Calculated properties

Within PBE, trigonal SiWN₂ (P3m1) is found to have an atomic volume of 10.6 Å3/atom. tetragonal K₂TaCl₆ (I4/mmm) was studied in PBE (remark: doubtful: the average over energy may be far from the value at the Fermi level itself, and can even change the other way), where its average DOS within approximately ±0.4 eV of the Fermi level equals 0.539 states/eV per atom. orthorhombic NbWMoSi₆ (Fmm2) was studied in PBEsol (remark: without LO-TO splitting), where its highest phonon wavenumber at q = 0 (without LO–TO splitting) equals 413 cm⁻¹. A lead substitutional on gallium (Pb_Ga) in tetragonal Cu₂InGaSe₄ (I4̄) (substitution level 1/4) was studied in PBEsol, where its a equals 5.703 Å, its c equals 11.49 Å and its mean dopant–neighbour distance over the 4 closest atoms equals 2.777 Å.